Computed values

With PBEsol, we obtain for Sr2PtSe (P4/mmm) (remark: doubtful) a static dielectric constant of 17.1.